DFT results

gaseous MoCl5(thf), name: pentachloro(tetrahydrofuran)molybdenum by ωB97X-D3(BJ) → shortest Mo–Cl bond length (central atom to ligand) 2.224 Å, maximum centre-to-ligand Mo–Cl distance 2.304 Å, Mo–O separation 2.189 Å, smallest Cl–Mo–Cl bond angle 89 deg, maximum bond angle θ(Cl-Mo-Cl) 177 deg, smallest Cl–Mo–O bond angle 82 deg